| Crystal | Symmetry | System | Theory | CBM depth below vacuum [eV] |
|---|---|---|---|---|
| LaBN2 | P-1 | (010) surface, ending in N over N and La2B2N, from the bulk band edges | r²SCAN | 2.07 |
| (010) orthorhombic AgAlO₂ surface | - | O-terminated, with AgAl beneath, from the bulk band edges | HSE | 4.99 |